C₁₆H₁₂N₂O₈Zn in Fdd2, No. 43 was studied in r2SCAN+rVV10, where its number of electrons in occupied 2p states per N atom equals 2.9, its DOS-weighted average of E − E_VBM over occupied N 2p states equals -6.21 eV, its number of electrons in occupied 1s states per H atom equals 0.7, its DOS-weighted average of E − E_VBM over occupied H 1s states equals -5.24 eV, its number of electrons in occupied 3d states per Zn atom equals 9.9 and its DOS-weighted average of E − E_VBM over occupied Zn 3d states equals -3.77 eV. Within r2SCAN meta-GGA, Y₅Pd₄Pt in P4/mmm, No. 123 is found to have a lightness (L*) of 75, a colour parameter a* of 4, a CIELAB b* of 16 and a chroma C* of 17.